First-principles data

At the DFT (PBEsol) level, tetragonal HgTlCl in P4/nmm (remark: without LO-TO splitting) shows a top optical phonon of 111 cm⁻¹.